TASK predicts that O vacancy in the vicinity of the a-Al2O3/a-ZrO2 interface (at a depth of 1.7 Å in amorphous ZrO2 from interface 2, with 1 Al and 2 Zr nearest neighbors) (remark: one site in one model; a nearby site is lower; a lower state of another sort isn't counted; includes a wider rearrangement of the stack; the carrier is trapped on other atoms nearby; not converged with the cell's size; a lower structure may be missing; the same calculation in HSE06 missed its lab check) has a disproportionation energy U_eff for 2 D^q → D^(q+1) + D^(q−1), q = +1 of 0.89 eV. DD-PBE0 gives O interstitial in amorphous In-Zn-O (In:Zn = 1:1) (at a site where it rests at charge 0 as a peroxide ion, with O bonded to Zn at 1.94 Å, In at 2.22 Å, Zn at 2.38 Å, and O bonded to Zn at 1.95 Å, In at 2.28 Å, Zn at 2.47 Å) (remark: a learned potential made the glass; not checked against measurements, and a related check on crystals missed; a single hole may be bound too weakly; one site in one model) an effective correlation energy U_eff of -1.02 eV.